Within HSE06 on r²SCAN geometries, an O atom (bonded to 1 In and 2 Ga at 1.87 to 2.12 Å) in amorphous ternary oxide containing indium and gallium in a mole ratio of 1 to 5 (pristine structure from quench run 4) (remark: such values missed their lab check; a learned potential made the glass; the sign means little, as η is near 1) is found to have a ¹⁷O quadrupole coupling C_Q (eQV_zz/h) of -3.42 MHz.

Within r²SCAN, an O atom (bonded to 3 Ga; 3.65 Å from the defect) at interstitial H (charge +1; as a hydroxyl; nearest metals Ga at 2.4 Å, Ga at 2.5 Å, Ga at 2.8 Å, Ga at 3.0 Å and Ga at 3.1 Å) in amorphous Ga2O3 (remark: such values missed their lab check; a learned potential made the glass; includes a lasting rearrangement of the glass) is found to have a ¹⁷O quadrupole coupling C_Q (eQV_zz/h) of 5.06 MHz and an asymmetry η_Q of the quadrupole coupling tensor of 0.51.